DFT results

When AgMnBr3 (C2/m) is calculated with r2SCAN+U+rVV10, the electron effective mass at 2° from the a axis is 0.31 mₑ, the effective mass of electrons along the crystallographic b axis is 0.32 mₑ and the effective electron mass at 2° to the ab-plane normal is 0.45 mₑ. We ran r2SCAN meta-GGA on CaCuO2 (Cmcm) and found that its electron m* (∥ c) is 0.93 mₑ and its effective mass of electrons along the crystallographic b axis is 11 mₑ. When Y2BiPuO8 (Cmmm) is calculated with r2SCAN meta-GGA, the electron m* (∥ c) is 5.5 mₑ and the conduction-band effective mass along a is 12 mₑ. When Rb2KNi2F7 (I4/mmm) is calculated with r2SCAN+U, the electron effective mass in the ab plane is 3.0 mₑ. When SrFeO3 (C2221) is calculated with r2SCAN+U, the effective mass of electrons along the crystallographic b axis is 0.34 mₑ, the conduction-band effective mass along a is 1.7 mₑ and the electron m* (∥ c) is 21 mₑ. We ran r2SCAN+U on MnScO3 (P2_1/c) and found that its effective mass of electrons along the crystallographic b axis is 1.1 mₑ, its electron effective mass at 4° from the a axis is 2.1 mₑ and its effective electron mass at 4° to the ab-plane normal is 9.7 mₑ. We ran r2SCAN+U on GdCrIrO6 (P-31c) and found that its electron effective mass in the ab plane is 1.9 mₑ and its electron m* (∥ c) is 0.65 mₑ. When Fr2S2 (Immm) is calculated with r2SCAN+rVV10, the electron m* (∥ c) is 0.47 mₑ, the conduction-band effective mass along a is 0.50 mₑ and the effective mass of electrons along the crystallographic b axis is 0.65 mₑ. When LiAgZrF6 (P-31c) is calculated with r2SCAN meta-GGA, the electron effective mass in the ab plane is 0.83 mₑ and the electron m* (∥ c) is 0.68 mₑ. We ran r2SCAN+rVV10 on Cs2Pr2PaS6 (C2/m) and found that its me* (16° from [101]) is 0.86 mₑ, its effective mass of electrons along the crystallographic b axis is 1.1 mₑ and its me* (6° from [10−1]) is 1.6 mₑ. When TlHg2MoF6 (Immm) is calculated with r2SCAN+U, the conduction-band effective mass along a is 7.0 mₑ, the electron m* (∥ c) is 12 mₑ and the effective mass of electrons along the crystallographic b axis is 22 mₑ. We ran r2SCAN+rVV10 on Tl2PmDyS4 (P2/m) and found that its conduction-band effective mass along a is 0.61 mₑ, its effective mass of electrons along the crystallographic b axis is 0.96 mₑ and its effective electron mass along c* is 4.0 mₑ.